Computed values

Q: What does hybrid DFT (HSE06) give for CrTa2O5N (space group P1)?
A: The computed Eg (direct) is 3.16 eV and the computed band gap with SOC is 3.14 eV.